ZnTe (zinc telluride) (I4̄m2, tetragonal), under +1.2% of biaxial strain in the (001) plane
functional: PBE0
computed widest gap near the Fermi level: 2.505 eV
computed gap between filled and empty levels: 2.505 eV
measured: unstrained ZnTe (zincblende, F-43m): band gap 2.3 eV